Computed values

r2SCAN+rVV10 predicts that GaMo2Nb (space group P42/mmc) has a frequency of ⁹³Nb's highest NQR line of 18.95 MHz.